DFT results

Calculations on the recoil ejection of Hf from the surface of bare monoclinic HfO2(-111) (kick along the outward normal to the Hf atom, which has 6 Hf-O bonds to the surface and lies 0.91 Å below the highest atom, 1.31 nm² cell at 0 K, one trajectory after a recoil of 17.38 eV) with r2SCAN molecular dynamics yield an atomic-sphere-projected spin magnetic moment of the hafnium at 13.65 fs into the trajectory of 0.00 μB, an atomic-sphere-projected spin magnetic moment of the hafnium at 25.26 fs into the trajectory of 0.00 μB, an atomic-sphere-projected spin magnetic moment of the hafnium at 41.1 fs into the trajectory of 0.00 μB, an atomic-sphere-projected spin magnetic moment of the hafnium at 58.99 fs into the trajectory of 0.00 μB, an atomic-sphere-projected spin magnetic moment of the hafnium at 78.66 fs into the trajectory of 0.00 μB and an atomic-sphere-projected spin magnetic moment of the hafnium at 108.3 fs into the trajectory of 0.00 μB.